Calculated properties

rubidium lead oxide (Rb2PbO3) (Pnma), (100) face, 9.1-Å-thick slab; HSE06; VBM depth below vacuum 4.94 eV
Hf2Nb2S7Te (Cm); vdW-DF2; D(E) averaged from about 0.4 eV below to about 0.4 eV above E_F 0.488 states/eV per atom
Zr-Mn-Bi compound Zr6MnBi2 (P-62m); vdW-DF-cx (remark: doubtful: it includes the strain energy of another functional's geometry); formation energy -0.31 eV per atom
ordered Mg0.2Cd0.2Hg0.6S (R3m); PET-OMAD-S (machine-learned potential); atomic volume 24.6 A^3/atom
Br2 O1 Y2 (C2/m), sheet, 2-layer-thick film; rVV10; workfunction 4.45 eV
ZrTa2WC4 (R3m), (11-20) surface, 6.3 Å film; HSE03; D(E) averaged from about 0.2 eV below to about 0.2 eV above E_F 0.346 states/eV per atom
calcium molybdenum oxide (CaMoO4) (I41/amd), neutral Mo vacancy, 48-atom supercell, elemental reference states; r2SCAN; formation energy 16.60 eV
indium sulfide (In2S3) (Cm), sheet, 2-layer-thick film; HSE06+D3; cleavage energy 0.23 J m⁻²
strontium cadmium oxide (Sr2CdO3) (P-3m1); r2SCAN+D4; formation energy -2.43 eV per atom
lead tin selenide (PbSn4Se5) (C2/m), (100) face, 12.2-Å-thick slab; LDA (remark: doubtful: the cells may differ in a second way, such as a distortion that only some of them made, so their differences needn't come from the stated change); calculated E_gap 0.76 eV
yttrium ruthenium oxide (Y3RuO6) (R-3), neutral Ru vacancy (site 2 of 2), 40-site supercell; r2SCAN0 (remark: doubtful); calculated largest gap near E_F 1.754 eV; calculated gap between the highest occupied and lowest unoccupied levels 0.000 eV; total magnetic moment per cell 2 μB; maximum site-projected spin moment 1.177 μB
Mg-Sc-Pt-Cu compound MgScPtCu (F-43m); PBEsol; D(E) averaged from about 0.4 eV below to about 0.4 eV above E_F 0.565 states/eV per atom